Calculations on Be_{Bi} (3-fold site) in laitakarite (Bi4Se3) (1 in 16) with rVV10 (remark: doubtful: the moment doesn't fit the electron count, so bands are partly filled on this k-mesh) yield a computed HOMO-LUMO gap of 0.000 eV.

With PBEsol, we obtain for a neutral Te vacancy in Ag2InGaTe4 (space group I-42m) (32-atom cell, from the pure elements) a formation energy of 2.09 eV.

With rev-vdW-DF2, we obtain for Nb_{W} in TaWS4 (space group P-6m2, No. 187) (1 in 4) a density of states within about 0.4 eV of the Fermi energy of 0.476 states/eV per atom.

With PBEsol, we obtain for Bi_{Sn} in SrMg6Sn2 (space group P4/mmm, No. 123) (1 in 8) (remark: doubtful) a density of states within about 0.4 eV of the Fermi energy of 0.385 states/eV per atom.

Calculations on Bi4SiGeO10 (space group Cm) with PBEsol yield an electron effective mass of 0.50 m0.

Calculations on the (1 1 0) face of ZrAu2 (space group I4/mmm, No. 139) (5.0 Å film) with PBEsol yield a WF of 4.36 eV.

With r2SCAN, we obtain for P substituting for Bi in Na2Li2CaBi2 (space group R-3m) (1 in 8) a unit-cell parameter a of 4.876 Å, a c of 26.15 Å, a ⟨d_NN⟩ (dopant site, 3-fold coordination) of 2.659 Å and a volumetric strain based on volume per atom of -3.422 %.

With r2SCAN, we obtain for a neutral N interstitial in Mg2MnAu9 (space group P4/mmm) (24-atom cell, from the pure elements) a formation energy of 2.52 eV.